Computed values

- CH2CO* → CH2* + CO* on Ir(100): optB88-vdW//rev-vdW-DF2 (remark: the same calculation in rev-vdW-DF2 missed its lab check) activation energy (E_a) relative to the adsorbed reactant state 0.52 eV, apparent activation barrier, referenced to the gas-phase reactant -1.78 eV